First-principles data

surface dissociation step Al(CH3)2F* + * → Al(CH3)2* + F* on Al/Ni-terminated NiAl(110) / optB88-vdW//rev-vdW-DF2 (remark: this method puts whole depositions too far uphill) / reaction energy at infinite separation of the adsorbed species 0.62 eV
Ru(CH2CHCHCH)(ads) → Ru(ads) + CH2CHCHCH(ads) on Ru(10-15) / harmonic transition-state theory on optB88-vdW//rev-vdW-DF2 (remark: the same calculation in rev-vdW-DF2 missed its lab check on barriers) / 200 °C forward rate constant, log10(k/s⁻¹) 7.7 / 300 °C forward rate constant, log10(k/s⁻¹) 8.6 / 400 °C forward rate constant, log10(k/s⁻¹) 9.2 / log10 of the reverse reaction rate per site in s⁻¹ at unit coverages and 300 °C 12.3
shorted BaTiO3 FeCAP (P4mm phase, (001) orientation) with RuO2-terminated SrRuO3(001) on both sides, 17 cation planes thick, ending in BaO, cubic perovskite SrRuO3 strained to fit the film, abrupt single-domain model, with La in place of all the outermost cations at its top interface, polarized away from the top interface / spin-polarized r²SCAN+rVV10 on geometries relaxed without spin (remark: the same calculation in HSE06 missed its lab check; sensitive to spin; a band edge is near the Fermi level in r2SCAN+rVV10, so carriers may spill into the film) / n-type Schottky barrier with polarisation pointing away from the interface 0.15 eV / electron Schottky barrier height with polarization pointing toward the interface 0.12 eV / Φ_p (P pointing away from the interface) 2.07 eV / hole SBH at the interface on the head side of the polarization vector 2.10 eV
a-Si:H with 10 at.% H (H12Si108 model), reaction Si-H + HF → Si-F + H2 of one molecule with one Si-H bond, at one 1.5 Å bond picked as typical, with the attacked Si bonded to H at 1.50, Si at 2.30, Si at 2.30 and Si at 2.36 Å, and the leaving H to 1 Si / rev-vdW-DF2 on r²SCAN+rVV10 geometries (remark: not checked against measurements; a learned potential made the glass; some cells of the glass have a lower form) / ΔE(free molecule + empty glass → pre-reaction complex) -0.40 eV
gas-phase ligand exchange RuCp2 + AlCl3 → RuCpCl + AlCpCl2 / ωB97M-V//ωB97X-D3(BJ) / Eckart tunneling correction factor for the highest transition state at 100 °C 1 / Eckart tunneling correction factor for the highest transition state at 200 °C 1 / Eckart tunneling correction factor for the highest transition state at 300 °C 1 / Eckart tunneling correction factor for the highest transition state at 400 °C 1
surface reaction NO(ads) → N(ads) + O(ads) on Mo(111) / harmonic transition-state theory on optB88-vdW//rev-vdW-DF2 (remark: the same calculation in rev-vdW-DF2 missed its lab check on barriers) / 200 °C forward rate constant, log10(k/s⁻¹) 12.2 / 300 °C forward rate constant, log10(k/s⁻¹) 12.4 / 400 °C forward rate constant, log10(k/s⁻¹) 12.5 / log10 of the reverse reaction rate per site in s⁻¹ at unit coverages and 300 °C -11.9
gas-phase reaction HF + Si(OSiH3)3 → H + SiF(OSiH3)3, second reactant: a molecular model of an E′ centre, which is a threefold Si with an unpaired electron; surface modeled: silica / transition-state theory with Eckart tunneling on ωB97M-V//ωB97X-D3(BJ) (remark: not checked against measurements) / high-pressure-limit log₁₀(reaction efficiency per collision) at 100 °C -11.7 / high-pressure-limit log₁₀(reaction efficiency per collision) at 200 °C -10.2 / high-pressure-limit log₁₀(reaction efficiency per collision) at 300 °C -9.1 / high-pressure-limit log₁₀(reaction efficiency per collision) at 400 °C -8.4
reaction Ta(N(CH3)2)(NH)* → Ta(HN(CH3)2)N* on N-terminated ε-TaN(10-11) / optB88-vdW//rev-vdW-DF2 (remark: this method puts whole depositions too far uphill) / reaction energy at infinite separation of the adsorbed species 0.40 eV
N-vacancy defect near the interface between Si4O5N2 and Si(001), 3.7 Å into the amorphous Si4O5N2 from interface 2, at a site bonded to 3 Si / TASK (remark: one site in one model; shallow levels aren't counted; the defect moves or rebonds away from this site) / stable defect charge state q from VBM to CBM of Si 1 e
(OH + H)/Si(100)-(2×1) (one pair per dimer, all OH on one side of the row), O atom (in C2H4O2; bonded to C, and to Si of the surface) of reacted acetic acid (inserted into a surface Si-Si bond), coverage 0.85 per nm² / PBEsol ΔSCF on r²SCAN+rVV10 geometries (remark: not checked against measurements; other products may be lower) / O 1s binding energy shift relative to O bonded to C in gas-phase AcOH -2.02 eV
OH-terminated amorphous InGaZnO4 (6.9 OH nm⁻²), Si atom (in SiH3; bonded to 3 H, and to O of the surface) of the adsorbed product of the step O-H* + SiH3(NiPr2) → O-SiH3* + HNiPr2, coverage 0.86 per nm² / HSE06 ΔSCF on r²SCAN+rVV10 geometries (remark: its lab check passed, but had no case like this; one small patch, and a learned potential made the glass; the surface is metastable, as it has a lower form; the product may have lower forms) / Si 2p3/2 XPS binding energy referred to the vacuum level of the surface before adsorption and calibrated to a single measured peak 106.10 eV
monoclinic ZrO2, O-site N (N_O), threefold O site, charge -1, no free-carrier scattering, 1e20 defects/cm³, averaged over directions / HSE06 (partly with r²SCAN force constants) + T-matrix and Boltzmann transport (remark: the same calculation in r2SCAN missed its lab check on dopants that give free carriers; the defect's scattering is probably a little low; the host's anharmonic force constants fit less well than usual) / lattice contribution to the thermal conductivity at 200 K 17.6 W/mK / lattice contribution to the thermal conductivity at 400 K 8.06 W/mK / lattice contribution to the thermal conductivity at 600 K 5.54 W/mK